Within r²SCAN+rVV10, a W atom (bonded to 6 C, and to Ga of the surface) of intact adsorbed W(CO)6 on bare, unpassivated amorphous InGaZnO4 (coverage 0.86 per nm²) (remark: one small patch, and a learned potential made the glass; a bond of the surface opens) is found to have a minimum bond distance r_min(W–C) of 2.01 Å, a largest bond length d(W–C) of 2.28 Å, a length of the W-Ga bond to the substrate of 2.72 Å and a Δz above the uppermost heavy atom of the adsorbate-free surface of 0.8 Å.
A W atom (in C5O5W; bonded to 5 C, and to 3 W of the surface) of reacted W(CO)6 (split into C5O5W (on W) and CO (on W)) on bare W(110) (coverage 0.88 per nm²) was studied in r²SCAN+rVV10 (remark: other products may be lower), where its minimum bond distance r_min(W–C) equals 2.02 Å, its largest bond length d(W–C) equals 2.25 Å, its shortest bond length W-W (to the surface) equals 2.74 Å, its longest bond length W-W (to the surface) equals 3.34 Å and its Δz above the uppermost heavy atom of the adsorbate-free surface equals 2.2 Å.